Calculated properties

learned potential, on a structure that it relaxed and DFT didn't run on BeCaGd2O5 [Pna21], (110) surface plane, slab: large finished: ML-potential ΔE_ads(OH) on the ML-relaxed, not DFT-relaxed, structure = -0.11 eV
learned potential, on a structure that it relaxed and DFT didn't run on Al2Ge2O7 [C2/c], (11-1) surface plane finished: ML-potential ΔE_ads(OH) on the ML-relaxed, not DFT-relaxed, structure = 1.41 eV